First-principles data

## triclinic Na2LiNiCl6 (space group P1, no. 1)
r2SCAN+U shifted to the HSE06 gap results
long-wavelength index of refraction: 2.24
electronic dielectric constant: 5.02
index of refraction at 589 nm: 1.47
long-wavelength birefringence: 0.731
birefringence at 589 nm: 1.255
direct absorption edge (α = 1 μm⁻¹): 1.31 eV